Compound, Symmetry, Case, Method, Remark, Result, observed
Ag2F7GaNi(011) slab, "Imma, orthorhombic", "top layer Ag (out of AgNi2Ga), then 3 F, from the bulk band edges", HSE06, -, E_vac − E_VBM 7.55 eV, -
rutile tin dioxide, -, Zn–Zn complex (Zn_Sn–Zn_Sn), HSE06, the host may rearrange around Zn_Sn–Zn_Sn(+2), pair binding energy for Zn_Sn[+] + Zn_Sn[+] -> (Zn_Sn–Zn_Sn)[2+] (positive if bound) 1.08 eV, -
MnxSc1−xPd (x = 0.5), "P4/mmm, tetragonal", random substitutional alloy, r2SCAN, -, atomic volume 16.4 Å^3/atom, -
B3Ru7(10-11) slab, "P63mc, hexagonal", "top layer 3 Ru, then Ru2B2 and, on the other side, top layer B, then Ru and 4 Ru", r2SCAN, -, avg. surface energy γ_s 2.88 J/m2; mean direction-averaged surface stress (tensile positive) 2.9 N/m, -
NaBS2, R-3c, "(11-20) surface, ending in Na (out of Na2S) over NaS (out of Na2S) and S, from the bulk band edges", HSE06, -, electron affinity (EA) 1.46 eV, -
Ca5Pd2(110) slab, "C2/c, monoclinic", "top layer Ca, then Pd", r2SCAN, -, surface energy per unit area 0.71 J/m2, -
wurtzite ZnO, P63mc, Cu on Zn's site next to a vacancy of Zn, HSE06, -, magnetic moment (q = 0) 3 μ_B; magnetic moment (q = -1) 2 μ_B; magnetic moment (q = -2) 1 μ_B, -
Mo2O6W(110) slab, "P42/mnm, tetragonal", "top layer O, then 2 O, from the bulk band edges", HSE06, -, E_vac − E_VBM 5.98 eV, -
Cr3Ga(100) slab, "Pm-3n, cubic", "top layer a half-occupied layer of Cr, then Cr2Ga", r2SCAN, -, surface energy per unit area 1.71 J/m2, -
Zn5TeSe4, I-4m2, "Zn vacancy, site 4e at 0 0 0.19", HSE06, -, trap level E_t − E_v (0/-) 0.63 eV; trap depth E_c − E_t (0/-) 1.44 eV; trap level E_t − E_v (-/2-) 1.05 eV; trap depth E_c − E_t (-/2-) 1.02 eV, -
Zn2P2S6, C2/m, "Cl on S's site, site 8j at 0.25 0.33 0.25", r2SCAN+rVV10 with HSE06 band edges, -, trap level E_t − E_v (+/-) 1.67 eV; trap depth E_c − E_t (+/-) 1.51 eV, -
m-hafnium oxide, -, F–In complex (F_O–In_Hf), HSE06, shallow levels aren't counted, most positive stable net charge 1 e; minimum stable charge -2 e, -
Hf2CuAu, P4mm, "(100) surface, ending in half a plane of HfCu over HfAu", r2SCAN, -, half the trace of the surface stress tensor (tensile positive) 2.3 N/m, -
InAs1−xSbx (x = 0.244), "F-43m, cubic", random substitutional alloy, HSE06, -, theoretical band-gap energy 0.30 eV, -
C14H9CuNO5(10-1) slab, "P21, monoclinic", "top layer CuO2H2, then C2H, from the bulk band edges", HSE06, -, E_vac − E_VBM 7.00 eV, -
B6Ni12Y, "R-3m, rhombohedral", dilute Si impurity, r2SCAN, it replaces B, solution energy referenced to the solute chemical potential at saturation 0.73 eV; solute-induced volume change 7.2 Å³ per solute atom, -
MnO6Si2Zn(010) slab, "C2/c, monoclinic", "top layer Zn (out of ZnO2), then 2 O (out of ZnO2) and Mn, from the bulk band edges", HSE06, -, E_vac − E_VBM 6.50 eV, -
orthorhombic antiperovskite AsCa3N, -, "neutral N vacancy, N-rich", r2SCAN, -, formation energy 3.71 eV, -
C3Ti2V2(100) slab, "C2/m, monoclinic", "top layer C, then Ti", r2SCAN, -, work function 5.78 eV, -
Mg2Ge0.971C0.029, "Fm-3m, cubic", random substitutional alloy, r2SCAN, -, mean separation between nearest-neighbor magnesium and germanium atoms 2.75 angstrom; mean separation between nearest-neighbor magnesium and carbon atoms 2.56 angstrom, -
hibonite (calcium hexaaluminate), -, "(10-10) surface, top layer Ca (out of CaAl6O2), then O, a half-occupied layer of O, Al6O2 (out of CaAl6O2) and 2 O, from the bulk band edges", HSE06, -, electron affinity (EA) 1.03 eV, -
hexagonal zinc selenide(21-30) slab, -, "top layer ZnSe, then ZnSe, from the bulk band edges", r2SCAN, -, electron affinity (EA) 3.98 eV, "ZnSe (cubic, F-43m): electron affinity = 4.09 eV"
diamond-cubic germanium, "Fd-3m, cubic", Ga–H complex (Ga_Ge–H_i), HSE06, shallow levels aren't counted, equilibrium charge state over the whole gap 0 e, -
YxSr1−xB6 (x = 0.5), "Pm-3m, cubic", random substitutional alloy, r2SCAN, -, mixing enthalpy ΔH_mix -7.3 meV per atom; regular-solution coefficient of the mixing energy -0.205 eV per shared site; density ρ 3.60 g/cc; relative volume deviation from Vegard's law -0.4 %, -